DFT results

At the r2SCAN meta-GGA level, Ta2Co3Si (P63/mmc) (remark: the magnetic order is undecided) shows a net magnetic moment μ of 0.07 μB/atom.
At the r2SCAN meta-GGA level, Heusler AlFe2V shows a TDDFT absorption depth at 30.4 nm of 24.4 nm, a TDDFT absorption depth at 58.4 nm of 8.5 nm, a R(30.4 nm) from TDDFT of 0.31 % and a R(58.4 nm) from TDDFT of 17.6 %.
According to r2SCAN meta-GGA, Hf4N (Cmce, #64) has a width of the photon-energy range with indefinite permittivity of 0.00 eV, a CIELAB chroma of 1, a CIELAB L* of 77, an a* (redness/greenness) of 0.00, a b* of 1 and a lowest principal plasma energy of 1.80 eV.
According to r2SCAN meta-GGA, ScSe3Y (Pnma, #62) has a density of 5.07 g cm⁻³, an energy above the lowest-energy combination of other phases of 22 meV/atom and an E_coh per atom of 5.21 eV per atom.
At the r2SCAN meta-GGA level, Hf2CuGa3 (Cm) shows a shear modulus of elasticity of 72 GPa and an E-modulus of 184 GPa.
At the r²SCAN+rVV10, for the best-conducting or the mean polarisation level, Tl3Sn2Bi4 (Cccm) shows a lowest plasmon energy for the most conductive or the average polarisation of 11.61 eV.
At the r²SCANh level, CuInSSe (I2_12_12_1, #24) shows a cell volume per atom of 22.8 Å3/atom.
At the r²SCAN+rVV10 with the gap of HSE06, with independent particles level, rucklidgeite (PbBi2Te4) (R-3m) shows an optical constant k of the film at 193 nm of 1.02 and a real part of the film's complex refractive index at 193 nm of 1.22.
According to Boltzmann equation in r²SCAN, Ba2O3Zn (C2/c, #15) has a fractional contribution of intermode tunnelling to κph at T = 300 K from the phonon Boltzmann equation in r2SCAN of 20.53 %, a κph anisotropy ratio (max/min, 300 K, r2SCAN-BTE) of 1.22, a r2SCAN phonon thermal conductivity κph in the direction of poorest heat conduction at 300 K of 1.79 W/m·K, a mean phonon Γ/ω at 300 K (r2SCAN BTE) of 4.07 % and an average κL at 300 K (BTE, r2SCAN) of 1.94 W/m·K.
At the r²SCAN+rVV10 level, AlInS3 (11-20) (P6_1, #169) shows a surface energy σ of 0.62 J/m^2.
At the r2SCAN meta-GGA level, B4MnMoV2 (Pmm2, #25) shows a TDDFT absorption depth at 30.4 nm of 16.3 nm, a TDDFT absorption depth at 58.4 nm of 6.6 nm, a R(30.4 nm) from TDDFT of 0.65 % and a R(58.4 nm) from TDDFT of 37.0 %.
At the r2SCAN meta-GGA level, the (20-1) surface of PrPt8P2 (C2/m) shows an E_vac − EF of 5.35 eV.